Calculated properties

We ran ωB97M-V/C-PCM//B3LYP-D4 on the aqueous cleavage of the Si-N bond of Si(NH2)2-NH in the ring Si(NH2)2NH(SiH2NH) (a cluster model of silicon nitride) by OH⁻ (3 further explicit waters, etchant at 1 mol/L, associative path) (remark: this method missed its lab check) and found that its reactant-complex free energy at 25 °C, referenced to the free reactants is 34.8 kJ/mol, its activation free energy ΔG‡ from the isolated reactants to TS1 at 25 °C (H transfer with formation of the Si-O bond) is 53.0 kJ/mol, its G(adduct intermediate) − G(separated reactants) at 25 °C is 16.0 kJ/mol, its free-energy change from the separated reactants to the second transition state (Si–N bond scission accompanied by hydrogen transfer) at 25 °C is 18.7 kJ/mol and its Gibbs free energy of the product complex relative to the separated reactants at 25 °C is -80.9 kJ/mol. We ran ωB97M-V/SMD//B3LYP-D4 on the aqueous cleavage of the Si-O bond of SiF-O at a corner of the cage Si4O6, whose other corners bear H (a cluster model of SiO2) by acid hydrolysis with H3O⁺ (plus 3 explicit H2O, etchant conc. 1 M, proceeding associatively) (remark: this method missed its lab check; probably too high, as the hydronium must stay beside the bond) and found that its reactant-complex free energy at 25 °C, referenced to the free reactants is 39.5 kJ/mol, its activation free energy ΔG‡ from the isolated reactants to TS1 at 25 °C (H transfer with formation of the Si-O bond) is 58.8 kJ/mol, its free energy of intermediate 1 (adduct) at 25 °C with respect to the separated reactants is 53.4 kJ/mol, its ΔG‡ of TS2 (Si–O bond making with H transfer, 25 °C) measured from the separated reactants is 63.7 kJ/mol, its second-intermediate free energy referenced to the free reactants (adduct, 25 °C) is 47.1 kJ/mol and its ΔG(TS3, H transfer) vs. separated reactants at 25 °C is 50.8 kJ/mol. When the aqueous cleavage of the Si-N bond of Si(CH3)3-NHSiH3 (a cluster model of SiCN) by water (3 further explicit waters, in pure water, direct path with no adduct) is calculated with r2SCAN-D4/SMD//B3LYP-D4 (remark: this method missed its lab check), the reactant-complex free energy at 25 °C, referenced to the free reactants is 16.2 kJ/mol, the Gibbs energy at 25 °C of the activated complex (forming Si···O, breaking Si···N, transfer of H) minus that of the isolated reactants is 115.9 kJ/mol and the Gibbs free energy of the product complex relative to the separated reactants at 25 °C is -17.2 kJ/mol. When the aqueous cleavage of the Si-N bond of SiF3-NHSiH3 (a cluster model of silicon nitride) by HCl (3 further explicit waters, etchant at 1 mol/L, its parts already together, associative path) is calculated with LC-ωPBE-D3(BJ)/SMD//B3LYP-D4 (remark: this method missed its lab check), the reactant-complex free energy at 25 °C, referenced to the free reactants is 24.1 kJ/mol, the free energy of the Si–O bond-forming transition state TS1 relative to the isolated reactants at 25 °C is 40.0 kJ/mol, the free energy of intermediate 1 (adduct) at 25 °C with respect to the separated reactants is 31.1 kJ/mol, the TS2 free energy vs. free reactants (2 H transfers, 25 °C) is 32.9 kJ/mol, the second-intermediate free energy referenced to the free reactants (adduct, 25 °C) is -15.0 kJ/mol and the Gibbs energy of the third transition state relative to the separated reactants (Si-Cl forms and Si-N breaks, 25 °C) is 47.7 kJ/mol. We ran PBE0-D3(BJ)/SMD//B3LYP-D4 on the Ge(GeH3)2(OH)-SiH3 + H2O2 reaction in water (Ge–Si bond oxidation, cluster model of SiGe) (with 3 extra water molecules treated explicitly, 1 mol L⁻¹ etchant, oxidation via a multistep mechanism) (remark: this method missed its lab check) and found that its reactant-complex free energy at 25 °C, referenced to the free reactants is 16.7 kJ/mol, its Gibbs energy change at 25 °C on going from the separated reactants to transition state 1 (Si-O formation accompanied by 2 H transfers) is 73.8 kJ/mol, its G_rel (intermediate, scissile bond intact, 25 °C, zero at separated reactants) is 56.2 kJ/mol, its Gibbs energy of the second transition state relative to the separated reactants (Ge-O forms, Ge-Si breaks, O-O breaks and 2 H transfers, 25 °C) is 86.2 kJ/mol and its Gibbs free energy of the product complex relative to the separated reactants at 25 °C is -410.9 kJ/mol. We ran PBE0-D3(BJ)/SMD//B3LYP-D4 on Si-Si bond cleavage in Si(SiH3)(OH)2-SiH3 (a cluster model of silicon) by F⁻ in aqueous solution (plus 3 explicit H2O, etchant conc. 1 M, proceeding associatively) (remark: this method missed its lab check) and found that its reactant-complex free energy at 25 °C, referenced to the free reactants is 10.4 kJ/mol, its free energy of the Si–F bond-forming transition state TS1 relative to the isolated reactants at 25 °C is 45.7 kJ/mol, its free energy of intermediate 1 (adduct) at 25 °C with respect to the separated reactants is 33.1 kJ/mol, its ΔG_TS2 (Si-Si breaking, T = 25 °C, relative to the free reactants) is 48.8 kJ/mol, its ΔG(separated reactants → Int2) at 25 °C, with the bond cleaved and a new substituent on the central atom is 25.5 kJ/mol and its ΔG(TS3, H transfer) vs. separated reactants at 25 °C is 25.1 kJ/mol. When the aqueous cleavage of the Si-H bond of Si(GeH3)3-H (a cluster model of SiGe) by HF (3 further explicit waters, etchant at 1 mol/L, associative path) is calculated with PBE0-D3(BJ)/SMD//B3LYP-D4 (remark: this method missed its lab check), the reactant-complex free energy at 25 °C, referenced to the free reactants is 27.0 kJ/mol, the G(adduct intermediate) − G(separated reactants) at 25 °C is 84.9 kJ/mol, the free energy of the second transition state (Si–H bond breaking and hydrogen transfer) with respect to the isolated reactants at 25 °C is 80.6 kJ/mol and the Gibbs free energy of the product complex relative to the separated reactants at 25 °C is -10.1 kJ/mol. When aqueous-phase scission of the gallium–arsenic bond in Ga(OH)2(H2O)-AsH2 (a molecular model for GaAs) by the OH⁻ ion (2 extra explicit H2O, [etchant] = 1 M, hydrolysis pathway) is calculated with r2SCAN-D4/SMD//B3LYP-D4 (remark: this method missed its lab check; includes the metal's uptake of water; the metal may hold too few waters), the reactant-complex free energy at 25 °C, referenced to the free reactants is -61.6 kJ/mol, the ΔG(TS1) vs. separated reactants (Ga-O forms, Ga-As breaks, 25 °C) is 26.3 kJ/mol, the Gibbs energy of the intermediate relative to the separated reactants (with the bond broken and no new group other than water on the metal, 25 °C) is 7.4 kJ/mol, the ΔG‡(TS2, H transfer) measured from the separated reactants at 25 °C is 1.4 kJ/mol and the Gibbs free energy of the product complex relative to the separated reactants at 25 °C is -54.5 kJ/mol. We ran PBE0-D3(BJ)/SMD//B3LYP-D4 on neutral aqueous hydrolysis of WO2(OH)–OWO2OH (a cluster mimicking WO3) at the W–O bond (extra explicit H2O: 3, medium: pure water, reaction: hydrolysis) (remark: this method missed its lab check; includes the metal's uptake of water; the metal may hold too few waters; forms with a further bridge, which can be much lower, were left out) and found that its reactant-complex free energy at 25 °C, referenced to the free reactants is -32.4 kJ/mol, its G(TS) − ΣG(isolated reactants) for W–O bond cleavage at 25 °C is 2.1 kJ/mol and its Gibbs free energy of the product complex relative to the separated reactants at 25 °C is -14.7 kJ/mol. We ran DLPNO-CCSD(T)/CBS//B3LYP-D4 plus ωB97M-V/SMD solvation on the aqueous cleavage of the Si-Ge bond of SiH3-GeH3 (a cluster model of SiGe) by F⁻ (3 further explicit waters, etchant at 1 mol/L, associative path) (remark: this method missed its lab check) and found that its reactant-complex free energy at 25 °C, referenced to the free reactants is 37.8 kJ/mol, its free energy of the Si–F bond-forming transition state TS1 relative to the isolated reactants at 25 °C is 58.2 kJ/mol, its free energy of intermediate 1 (adduct) at 25 °C with respect to the separated reactants is 46.6 kJ/mol, its ΔG(separated reactants → Int2) at 25 °C, with the bond cleaved and a new substituent on the central atom is 62.1 kJ/mol, its INT3 free energy at 25 °C referenced to infinitely separated reactants (after bond scission, with a new group on the reaction center) is 62.6 kJ/mol and its Gibbs free energy of the fourth transition state (H transfer) relative to the separated reactants at 25 °C is 78.6 kJ/mol. We ran ωB97M-V/C-PCM//B3LYP-D4 on HCl attack on an In(OH)2(H2O)-OIn(OH)2(H2O) cluster representing In2O3 with In–O bond rupture in aqueous medium (extra explicit H2O: 3, etchant: 1 mol/L, preassociated, pathway: metal binds incoming ligand first) (remark: this method missed its lab check; includes the metal's uptake of water; the metal may hold too few waters; forms with a further bridge, which can be much lower, were left out) and found that its reactant-complex free energy at 25 °C, referenced to the free reactants is -97.3 kJ/mol, its free energy of the In–Cl bond-forming transition state TS1 relative to the isolated reactants at 25 °C is -84.4 kJ/mol, its Gibbs energy with respect to the infinitely separated reactants of the intermediate with the bond intact and a new group other than water coordinated to the metal at 25 °C is -134.1 kJ/mol, its free-energy change from the separated reactants to the second transition state (In–O bond scission accompanied by hydrogen transfer) at 25 °C is -96.6 kJ/mol and its Gibbs free energy of the product complex relative to the separated reactants at 25 °C is -95.3 kJ/mol. When the aqueous cleavage of the Zn-O bond of Zn(OH)(H2O)2-OZn(OH)(H2O)2 (a cluster model of an oxide of In, Ga, Zn or Sn, such as IGZO or ITO) by Cl⁻ (1 M etchant, 3 more waters treated explicitly, bond from the metal to the incoming group forms first) is calculated with ωB97M-V/C-PCM//B3LYP-D4 (remark: this method missed its lab check; includes the metal's uptake of water; the metal may hold too few waters; forms with a further bridge, which can be much lower, were left out), the reactant-complex free energy at 25 °C, referenced to the free reactants is -9.1 kJ/mol, the free energy of the Zn–Cl bond-forming transition state TS1 relative to the isolated reactants at 25 °C is 3.4 kJ/mol, the Gibbs energy with respect to the infinitely separated reactants of the intermediate with the bond intact and a new group other than water coordinated to the metal at 25 °C is -33.5 kJ/mol, the free-energy change from the separated reactants to the second transition state (Zn–O bond scission accompanied by hydrogen transfer) at 25 °C is -5.4 kJ/mol and the Gibbs free energy of the product complex relative to the separated reactants at 25 °C is -25.7 kJ/mol. We ran ωB97M-V/C-PCM//B3LYP-D4 on the aqueous cleavage of the Si-N bond of Si(OH)3-NHSiH3 (a cluster model of silicon nitride) by NH2OH (by its O) (plus 3 explicit H2O, etchant conc. 1 M, proceeding associatively) (remark: this method missed its lab check) and found that its reactant-complex free energy at 25 °C, referenced to the free reactants is 12.7 kJ/mol, its free energy of the Si–O bond-forming transition state TS1 relative to the isolated reactants at 25 °C is 89.5 kJ/mol, its free energy of intermediate 1 (adduct) at 25 °C with respect to the separated reactants is 68.4 kJ/mol, its ΔG‡(TS2, H transfer) measured from the separated reactants at 25 °C is 63.8 kJ/mol, its second-intermediate free energy referenced to the free reactants (adduct, 25 °C) is 38.7 kJ/mol and its relative Gibbs energy of TS3 (Si-N scission, 25 °C, separated reactants = 0) is 38.9 kJ/mol. We ran ωB97M-V/C-PCM//B3LYP-D4 on the aqueous cleavage of the Si-C bond of SiF-CH2 at a corner of the cage Si4(CH2)6, whose other corners bear H (a cluster model of SiC) by HF (plus 3 explicit H2O, etchant conc. 1 M, proceeding associatively) (remark: this method missed its lab check) and found that its reactant-complex free energy at 25 °C, referenced to the free reactants is 38.2 kJ/mol, its G(adduct intermediate) − G(separated reactants) at 25 °C is 143.1 kJ/mol, its Gibbs energy at 25 °C of the second activated complex (Si–C bond scission and 2 hydrogen transfers) taking the separated reactants as zero is 182.4 kJ/mol and its Gibbs free energy of the product complex relative to the separated reactants at 25 °C is -55.9 kJ/mol.